## α-quartz GeO2, F_i migration, 1+ charge state
CCSD(T) embedded in RPA+ results
remark: A doubles amplitude reaches 0.16, so one determinant may be a poor start; this method missed its lab check
migration energy E_m parallel to [0 0 1]: 1.45 eV

## A15 V3Ge, (100) face, terminated by half a layer of V, with V2Ge beneath
r2SCAN meta-GGA results
work function Φ: 3.83 eV

## triclinic AgBi3O10P2 [P1, no. 1], fluorine on the oxygen site, Wyck. 1a, frac. coords. 0.82 0.35 0.01
r2SCAN with HSE06 band edges results
zero-phonon transition energy for hole capture by the q = 0 defect: 2.72 eV
E_rel (h⁺ capture at q = 0): 1.37 eV
⟨ħω⟩ (h⁺ capture, initial q = 0): 40 meV
lower-bound Huang-Rhys factor for capture of a hole by the defect with charge 0: 34.3
classical activation energy for non-radiative capture of a hole by the defect with charge 0: 0.33 eV
vertical emission energy for radiative hole capture by the 0 state: 1.35 eV

## YIrSi [Pnma], (100) surface, ending in half a plane of Y over Ir
r2SCAN meta-GGA results
perpendicular relaxation of the outermost yttrium atoms away from the slab's central plane: -0.24 Å

## hexagonal TlMgY [P-62m, no. 189], (10-10) face, Tl-terminated, with Y beneath and, on the other side, Mg-terminated, with TlMgY beneath
r2SCAN meta-GGA results
surface energy γ̄ (mean of top and bottom surfaces): 1.18 J m⁻²
tensile surface stress averaged over both faces and all in-plane directions: 0.7 N/m

## roterbärite (PdCuBiSe3), missing bismuth atom, at the defect's most favorable μ limit
r2SCAN with HSE06 band edges results
formation energy at the VBM for charge state 0: 1.73 eV
formation energy at the VBM for charge state -3: 3.49 eV

## triclinic C7H8CuIN2O [P-1, no. 2], (01-1) face, terminated by H (out of OH2), with OH (out of OH2) and CH beneath
r2SCAN+rVV10 results
perpendicular relaxation of the outermost hydrogen atoms away from the slab's central plane: 0.12 Å

## tetragonal BiSrS2F [P4/nmm, no. 129], lanthanum on the strontium site, at the defect's most favorable μ limit
r2SCAN+rVV10 with HSE06 band edges results
remark: further charges may be stable; By its imaginary polar vibration the perfect crystal would distort at 0 K, and these numbers are for the undistorted form; Its formation energy is below zero at every Fermi level, so either the crystal takes up this defect in bulk, or a competing phase that would limit it isn't listed
formation energy at the VBM for charge state +1: -1.57 eV
formation energy at the VBM for charge state 0: -0.34 eV

## Sc4Pt3Zn [R-3m], (11-20) surface, ending in Sc4Pt3Zn over Sc4Pt3Zn
r2SCAN meta-GGA results
perpendicular relaxation of the outermost scandium atoms away from the slab's central plane: 0.04 Å
perpendicular relaxation of the outermost platinum atoms away from the slab's central plane: -0.26 Å
perpendicular relaxation of the outermost zinc atoms away from the slab's central plane: 0.01 Å

## zinc-blende CdSe [F-43m, no. 216], cadmium interstitial
r2SCAN+rVV10 with HSE06 band edges results
remark: further charges may be stable
E(+/2+) - E_VBM: 1.46 eV
E_CBM - E(+/2+): 0.06 eV
E(0/+) - E_VBM: 1.51 eV
E_CBM - E(0/+): 0.01 eV

## CaTi2O5 [Pbam], interstitial H
r2SCAN with HSE06 band edges results
luminescence band width at 300 K for capture of a hole by the defect with charge 0: 0.57 eV

## CuGaOS [P21/c], Mg on Ga's site, in the growth that favours it most
r2SCAN with HSE06 band edges results
defect formation energy with E_F halfway between the VBM and CBM: 0.57 eV

## monoclinic Bi2Te4O11, missing oxygen atom, crystallographic site 4e, x/a = 0.06, y/b = 0.65, z/c = 0.34
HSE06 hybrid DFT results
E(0/2+) - E_VBM: 2.20 eV
E_CBM - E(0/2+): 1.87 eV
E(2−/0) - E_VBM: 2.52 eV
E_CBM - E(2−/0): 1.54 eV

## K3VO3S [P21/m], S on O's site, site 2e at 0.69 0.25 0.52
r2SCAN with HSE06 band edges results
remark: further charges may be stable
luminescence band width at 300 K for capture of an electron by the defect with charge +1: 0.54 eV

## monoclinic Hf4Ca4O11 [Pm, no. 6], (010) face, terminated by 2 O, with 2 Hf, 2 O and Ca2O2 beneath, from the bulk band edges
r2SCAN meta-GGA results
ionisation energy: 2.50 eV

## Zr2TiPd4As4 [Pm], (10-1) surface, ending in As over Pd and, on the other side, ending in Pd over Pd, As, Pd and Ti
r2SCAN meta-GGA results
surface energy γ̄ (mean of top and bottom surfaces): 1.22 J m⁻²
tensile surface stress averaged over both faces and all in-plane directions: 0.8 N/m